Calculated properties

crystal & system & functional & remark & a_iso(²⁷Al) [MHz] & ²⁷Al anisotropic hyperfine constant b (A∥ = a + 2b) [MHz] \\
\hline
α-aluminium oxide & oxygen divacancy, charge +1, spin 1/2, about Ci symmetry, nucleus: Al with 5 O at 1.80 to 1.97 Å, 2.92 Å from the atom with the most spin, mean of 2 alike & DD-PBE0 on HSE06 geometries & the isotropic part lacks core polarization & 26.3 & 4.82 \\
aluminium nitride & C replacing N, charge +2, spin 1/2, about Cs symmetry, nucleus: Al with 3 N at 1.85 to 1.88 Å and 1 C at 1.95 Å, 1.95 Å from the atom with the most spin & r2SCAN on HSE06 geometries & this charge is never the stable one; the ground state is unsure; the isotropic part lacks core polarization & -23.5 & -0.33 \\